Calculated properties

r2SCAN+rVV10 gives NbBi2 (C2/m) a density of states at the Fermi energy of 0.18 per eV per atom.
r2SCAN gives Zr2Se (#58) a density of states at the Fermi energy of 0.60 per eV per atom.
r2SCAN predicts that Ti12ZnAl3 (P4/mmm) has a density of states at the Fermi energy of 0.91 per eV per atom.
r2SCAN predicts that ZrAgSn2 (#129) has a density of states at the Fermi energy of 0.47 per eV per atom.
r2SCAN gives ScNbRh6 (Fm-3m) a density of states at the Fermi energy of 0.60 per eV per atom.
r2SCAN predicts that ZrZn12 (#139) has a density of states at the Fermi energy of 0.27 per eV per atom.
r2SCAN gives CaLaPd4 (#216) a density of states at the Fermi energy of 0.66 per eV per atom.
r2SCAN+rVV10 predicts that CeHBr (#166) has a density of states at the Fermi energy of 0.30 per eV per atom.
r2SCAN gives Ti6AgBi (#38) a density of states at the Fermi energy of 0.72 per eV per atom.
r2SCAN predicts that ZrNbPd (#129) has a density of states at the Fermi energy of 0.65 per eV per atom.
r2SCAN predicts that Pt8Cu2In (#12) has a density of states at the Fermi energy of 0.70 per eV per atom.
r2SCAN gives CeAl (Cmcm) a density of states at the Fermi energy of 0.86 per eV per atom.
r2SCAN predicts that La2RhTl8 (#123) has a density of states at the Fermi energy of 0.44 per eV per atom.
r2SCAN gives ZrPd4Zn2In (P4/mmm) a density of states at the Fermi energy of 0.42 per eV per atom.
r2SCAN predicts that Sr2Rh4AgSb3 (#115) has a density of states at the Fermi energy of 0.64 per eV per atom.
r2SCAN gives Sc2Rh4GaSn (#166) a density of states at the Fermi energy of 0.71 per eV per atom.
r2SCAN predicts that ScMgZrAg (#99) has a density of states at the Fermi energy of 0.84 per eV per atom.
r2SCAN predicts that Tb3Ni6Ga2 (#229) has a density of states at the Fermi energy of 0.69 per eV per atom.
r2SCAN gives CaLa3In2 (Pmma) a density of states at the Fermi energy of 0.36 per eV per atom.
r2SCAN predicts that InAlSn (#216) has a density of states at the Fermi energy of 0.21 per eV per atom.
r2SCAN predicts that CaNiC2 (#38) has a density of states at the Fermi energy of 0.088 per eV per atom.
r2SCAN gives Ba2MgZn4Si3 (#115) a density of states at the Fermi energy of 0.26 per eV per atom.
r2SCAN gives Hf6CoCu (#139) a density of states at the Fermi energy of 0.64 per eV per atom.
r2SCAN gives La2Ag4Ga3Sn (P-4m2) a density of states at the Fermi energy of 0.51 per eV per atom.